DFT results

LaPd3Zn2 in P6/mmm by r2SCAN meta-GGA => closest Pd–Zn contact distance 2.57 Å, closest La–Zn contact distance 3.22 Å